First-principles data

Calculations on substitutional F at the O site in a-InGaZnO with In:Ga:Zn = 1:4:1 (O site originally coordinated by two Ga at 1.87 and 2.10 Å and one In at 2.18 Å) with HSE06 (relaxed in HSE06) (remark: a learned potential made the glass; not checked against measurements; one site in one model) yield a V_O filling energy per ½F2 (charge 0 vacant, +1 occupied, εF at the CBM, negative if energy is released) of -5.01 eV and a V_O filling energy per ½F2 (charge +2 vacant, +1 occupied, εF at the CBM, negative if energy is released) of -4.52 eV. With HSE06-D3//r2SCAN+rVV10, we obtain for pyrrole adsorbed on fluorinated monoclinic HfO2(-111), with 18.3 F per nm² (molecular adsorbate, areal density 0.76 nm⁻²) (remark: not checked against measurements; the surface is metastable, as it has a lower form; a bond of the surface opens) an E_slab+ads − E_slab − E_ads,free of -0.83 eV. Calculations on interstitial Na in alpha-Al2O3 in R-3c with DFT (r2SCAN) (remark: this charge state isn't settled) yield a closest sodium–oxygen distance, charge state 0 of 2.08 Å. Calculations on the reaction O-H* + TiCl4 → O-TiCl3* + HCl (first ligand exchange) on hydroxylated β-Ga2O3(010) with 5.8 terminal and 5.8 bridging OH/nm² (cell cross-section 1.37 nm² parallel to the surface) with transition-state theory on ωB97M-V//r2SCAN+rVV10 (remark: r2SCAN+rVV10 missed its lab check on barriers; other bonds change too; the products lie above the transition state) yield a log10 of the rate constant in s⁻¹ from an intermediate at 100 °C of 3.7, a log10 of the rate constant in s⁻¹ from an intermediate at 200 °C of 5.5, a log10 of the rate constant in s⁻¹ from an intermediate at 300 °C of 6.8 and a log10 of the rate constant in s⁻¹ from an intermediate at 400 °C of 7.6. Calculations on the polar Pca2₁ phase of Hf0.5Zr0.5O2 with 3.12 cat.% Sr and compensating vacancies on 1.56% of O sites ((001)-oriented film, ε = +1% (biaxial), one Zr16Hf15SrO63 special quasirandom structure, monodomain, x1 along the long cell axis, x3 along P referenced to fluorite) with r2SCAN+rVV10 (remark: not checked against measurements) yield a stiffness tensor element c44 of 86 GPa, a stiffness tensor element c55 of 78 GPa and a stiffness tensor element c66 of 110 GPa. With rev-vdW-DF2, we obtain for Ni(tmeda)Cl2 adsorbed on Al/Ni-terminated NiAl(110) precovered with 12.2 Al per nm² (1.64 nm² cell, tmeda: tetramethylethylenediamine) (remark: this method missed its lab check on clean surfaces; an adsorbed state may be short-lived; it may split as it lands) a chemisorption or physisorption energy (negative if bound) of -2.01 eV and an E_ads − E_ads(clean surface), positive if weaker of -0.39 eV. Calculations on an O atom (bonded to 3 In and 1 Zn; to 4 In and 1 Zn without the defect; 3.42 Å from the defect) at an O vacancy (charge +2; the missing O was bonded to 4 In; nearest metals In at 1.8 Å, In at 2.2 Å, In at 2.2 Å, In at 2.8 Å and In at 3.6 Å) in amorphous 5:1:6 indium-gallium-zinc oxide with LAK on r2SCAN geometries (remark: such values missed their lab check; a learned potential made the glass; includes a lasting rearrangement of the glass) yield a NQCC C_Q for ¹⁷O of 1.56 MHz. Calculations on the ligand transfer O* + SO2Cl2 → O-SO2Cl* + Cl*, which hands Cl to a top Si atom (originally bonded to 4 O) on amorphous SiO2 with 1.4 free OH per nm² (1.45 nm² cell) with ωB97M-V//r2SCAN+rVV10 with a CCSD(T) cluster correction (remark: not checked against measurements; one patch of a glass that a learned potential made; the site is in a strained three-membered ring; the surface is metastable, as it has a lower form) yield an Ea from the adsorbed state of 2.62 eV, a saddle-point energy relative to the separated reactants of 1.94 eV, a reverse reaction barrier of 3.52 eV and an overall energy barrier (largest energy rise from any state to any later state) of 2.62 eV.